Computed values

Task: estimate the HSE06 on r²SCAN geometries result for an O atom (bonded to 1 In and 2 Zn; 2.52 Å from the defect) at an O vacancy with one H 2.0 Å away (charge -1; as H on metal; the missing O was bonded to 1 In and 3 Zn; the metals nearest to the vacant site are In at 1.6 Å, Zn at 1.9 Å, Zn at 2.1 Å, Zn at 2.6 Å and Zn at 3.3 Å) in amorphous In-Zn oxide (In:Zn = 1:1) (remark: such values missed their lab check; a learned potential made the glass; it may ionize in a larger cell; metals trap two of the electrons, and in HSE06 such forms are almost never as stable as charge +1).
Answer: nuclear quadrupole coupling constant C_Q of ¹⁷O 4.77 MHz

Task: estimate the GGA-PBEsol result for Ni in the symmetric tilt Σ3(111)/[1-10] GB of fcc Al (one solute atom per 0.83 nm²) (remark: the same calculation in r2SCAN missed its lab check; may depend on the cell's size).
Answer: E_seg at the most favorable segregation site, relative to a substitutional site in bulk Al (negative if bound) -0.01 eV

Q: What does r²SCAN give for diffusion of B along the fcc Ir Σ5 (210)[001] symmetric tilt GB (remark: this method missed its lab check)?
A: The energy change on segregation from the lowest-energy site in bulk Ir (negative if energetically favourable) is -1.85 eV.

Q: What does binary-encounter-Bethe (BEB) theory on G0W0 levels//ωB97X-D3(BJ) give for gaseous Si(OH)(OEt)3 (name: triethoxy(hydroxy)silane) (remark: not checked against measurements)?
A: The Maxwellian electron-impact ionization rate coefficient at T_e = 2 eV is 3.6e-16 m³/s, the Maxwellian electron-impact ionization rate coefficient at T_e = 3 eV is 3.7e-15 m³/s, the Maxwellian electron-impact ionization rate coefficient at T_e = 5 eV is 2.8e-14 m³/s and the Maxwellian electron-impact ionization rate coefficient at T_e = 10 eV is 1.7e-13 m³/s.

Task: estimate the r²SCAN+rVV10 result for the etch step (*Si)SiH3 + *Si-H → *Si-*Si + SiH4(g) (SiH4 leaving, with a neighbour's H; once the site has reacted with 2 H2) on slab of Si(110) whose top-layer atoms are each capped with one H (1.25 nm² cell) (remark: may include the relief of strain in an etched pit).
Answer: ZPE correction to ΔE to the separated products -0.09 eV

Task: estimate the RPBE//rev-vdW-DF2 result for the reaction Zr(cyclo[CCHCHCHCH])Cl3* → ZrCl3* + cyclo[CCHCHCHCH]* on Al-terminated D023-ZrAl3(110) (remark: this method puts whole depositions too far uphill).
Answer: energy change of the surface reaction, each species adsorbed on its own 0.67 eV

Q: What does r²SCAN with semicore states give for a Zn atom (bonded to 4 O at 1.90 to 2.06 Å) in non-crystalline In–Ga–Zn oxide with [In]:[Ga]:[Zn] = 1:1:2 (defect-free, quenched sample 7) (remark: such values missed their lab check; a learned potential made the glass)?
A: The C_Q(⁶⁷Zn) is 22.2 MHz.

Task: estimate the result of a mean-field microkinetic model on r²SCAN+rVV10//rev-vdW-DF2 (worse than guessing on published processes) for thermal ALD of Pt on Pt(111) from PtF6, then B2H6 (doses: 10 Pa for 2 s then 100 Pa for 10 s, with 5 s purges) (remark: this model missed its lab check; depends on steps whose barriers are unknown; saturation is unsure, as dense layers rebuild the surface; near this end, the outcome rests on a by-product's vapour pressure, which is very unsure).
Answer: ALD window lower temperature limit, 50–400 °C scan 225 °C

Task: estimate the rev-vdW-DF2//r²SCAN+rVV10 result for the reaction MnBr* + Cl* + HBr(g) → MnBr2* + HCl(g) at a top Mn atom (originally bonded to 5 Cl) on (10-14) MnCl2 (1.58 nm² cell) (remark: not checked against measurements).
Answer: energy of reaction for ligand uptake -0.09 eV

Q: What does r²SCAN with HSE06 band edges give for a substitutional cerium impurity at the zirconium site in hafnium zirconate (HfZrO4) (#2) (an ordered alloy) (remark: not checked against measurements)?
A: The no-phonon line energy for hole trapping by the defect in charge state -1 is 3.76 eV, the relaxation energy for hole capture in charge state -1 is 0.78 eV, the avg. phonon energy (h⁺ capture at q = -1) is 75 meV, the lower bound on the Huang–Rhys factor S for hole capture in charge state -1 is 10.4, the ΔE_b (classical, nonradiative hole capture, q = -1) is 2.84 eV and the emission FWHM at 300 K for hole capture in charge state -1 is 0.60 eV.

Task: estimate the r²SCAN+rVV10 result for Mg4/Rh(111) (unreacted with the surface) (remark: this method missed its lab check; the slab's magnetism may be an artefact).
Answer: total energy difference, heaped or upright configuration minus flat-lying configuration 1.95 eV

Task: estimate the HSE result for an O vacancy near the interface of amorphous Al2O3 on β-Ga2O3(-201) (6.0 Å into the β-Ga2O3 from interface 1, at a site bonded to 4 Ga) (remark: one site in one model; this method missed its lab check).
Answer: defect transition energy (+2/0) measured upward from the top of the β-Ga2O3 valence band 3.22 eV, transition level below conduction band of β-Ga2O3 (+2/0) 0.97 eV, +2/0 trap level above the valence band edge of amorphous Al2O3 2.52 eV and E_CBM(a-Al2O3) − ε(+2/0) 2.91 eV